DFT results

Calculations on MnAlIn (Imma) with PET-OMat-S (machine-learned potential) (remark: not the ground state) yield a transverse elastic wave velocity in the polycrystal of 3.079 km/s and a θD from elastic constants of 385.1 K.
With SevenNet-l3i5+D3(BJ) (machine-learned potential), we obtain for CsRb₃AuI₂Cl (Pm, No. 6) a transverse elastic wave velocity in the polycrystal of 1.096 km/s and a θD from elastic constants of 103.0 K.
Calculations on Mg₃Hf₃Ir₃InGa₂ (Imm2, No. 44) with PET-OMAD-S (machine-learned potential) yield a transverse elastic wave velocity in the polycrystal of 1.821 km/s and a θD from elastic constants of 239.7 K.
With DFT (PBEsol), we obtain for MgPb₄Se₄S (Immm, No. 71) a transverse elastic wave velocity in the polycrystal of 1.979 km/s and a θD from elastic constants of 220.2 K.
With DFT (PBEsol), we obtain for CdPb₃Sn₂S₆ (Pm, No. 6) a transverse elastic wave velocity in the polycrystal of 1.926 km/s and a θD from elastic constants of 221.4 K.
Calculations on Cs2AuAs (Cmcm) with DFT (PBEsol) yield a transverse elastic wave velocity in the polycrystal of 0.975 km/s and a θD from elastic constants of 99.72 K.
With DFT (PBEsol), we obtain for Ag₂ZnSiSe₂S₂ (Pc, No. 7) a transverse elastic wave velocity in the polycrystal of 1.988 km/s and a θD from elastic constants of 238.8 K.
With PET-OMAD-S (machine-learned potential), we obtain for Cd₄Te₃Se (P4̄3m, No. 215) a transverse elastic wave velocity in the polycrystal of 1.508 km/s and a θD from elastic constants of 158.1 K.
Calculations on Mg₄HgSe₂Te₃ (Imm2, No. 44) with HSEsol yield a transverse elastic wave velocity in the polycrystal of 1.770 km/s and a θD from elastic constants of 190.4 K.
Calculations on Ba₄SiGe₃O₁₂ (P1, No. 1) with HSE06 hybrid DFT yield a transverse elastic wave velocity in the polycrystal of 2.385 km/s and a θD from elastic constants of 307.9 K.
Calculations on ScSn₂NbO₆ (Amm2, No. 38) with r2SCAN meta-GGA yield a transverse elastic wave velocity in the polycrystal of 2.601 km/s and a θD from elastic constants of 359.8 K.
Calculations on AgCuIn₂SeSTe₂ (P1, No. 1) with MACE-MPA-0 (machine-learned potential) yield a transverse elastic wave velocity in the polycrystal of 1.630 km/s and a θD from elastic constants of 177.4 K.